Calculated properties

MACE-MPA-0+D3(BJ) (machine-learned potential) gives tetragonal Cu$_2$HgSiSe$_4$ [I-4] (-2.4% biaxial strain in the (001) plane) an E$_{strain}$ of 4.299 meV atom⁻¹ and an average in-plane normal stress (+ tensile, − compressive) of -1.293 GPa.
PBE+D3(BJ) gives monoclinic bismuth disulfide (BiS$_2$) [C2/m] an atomic volume of 23.2 Å³ per atom.